DFT results

Crystal, Space group, Functional, E_f [eV per atom]
K₂TlMoF₆, "P2₁/c, #14", r²SCAN+U, -2.76
TaCrSi, Pnma, r2SCAN, -0.45
MnPtHfO₆, "P4₂nm, #102", r²SCAN+U, -2.09
Sr₂Mg₃Au₆, "R3̄c, #167", r2SCAN, -0.66